First-principles data

r2SCAN+rVV10 predicts that monoclinic NdSe$_2$ (100) on cubic Ge (100) has a shortest distance across of 2.67 Å and an interface dipole of 0.00870 eV. r2SCAN+rVV10 gives P63/mmc Hf(10-11) on I41/amd YPO4(110) a shortest distance across of 2.13 Å and an interface dipole of 0.634 eV.